{"formula": "amorphous InGaZnO4", "case": "O atom (of those within 4 Å) whose 1s level changes most at an O vacancy (charge +2)", "xc": "HSE06 on r²SCAN geometries", "remark": "such values missed their lab check; a learned potential made the glass; some sites include a lasting rearrangement of the glass", "size of the quadrupole coupling C_Q of ¹⁷O (mean over the 9 sites where it's bonded to 2 In, 1 Ga and 1 Zn) [MHz]": 2.90, "size of the quadrupole coupling C_Q of ¹⁷O (mean over the 6 sites where it's bonded to 3 In and 1 Ga) [MHz]": 3.10, "size of the quadrupole coupling C_Q of ¹⁷O (mean over the 4 sites where it's bonded to 3 In and 1 Zn) [MHz]": 2.66, "size of the quadrupole coupling C_Q of ¹⁷O (mean over the 6 sites where it's bonded to 1 In and 2 Ga) [MHz]": 5.82, "size of the quadrupole coupling C_Q of ¹⁷O (mean over the 6 sites where it's bonded to 1 In, 1 Ga and 1 Zn) [MHz]": 5.59, "size of the quadrupole coupling C_Q of ¹⁷O (mean over the 9 sites where it's bonded to 1 In, 1 Ga and 2 Zn) [MHz]": 2.83}